DFT results

Hf2PtPd [Cmmm] by r2SCAN -> calculated energy gap 0.00 eV